According to r2SCAN meta-GGA, a Sn-on-Al substitution in cubic HfPdAgAl (space group F4̄3m, #216) (sublattice concentration 1/8) has a substitutional energy of 0.42 eV.